Calculated properties

1. orthorhombic BaSe2 [C222_1, no. 20]: r2SCAN+rVV10 formation energy from the elements -1.63 eV per atom